Simulation summary

Compound; Symmetry; Functional; Atomic volume [Å^3/atom]
GaFeCr₂N; P4/mmm, no. 123; PBEsol; 10.6